monoclinic GaIn3Sb4(010) surface (space group No. 8), 9.3 Å thick layer | LDA | calculated band gap 0.6 eV
tetragonal AlCu2Ti(110) surface (space group No. 99), 10.3 Å thick layer | PBE | vacuum work function 4.2 eV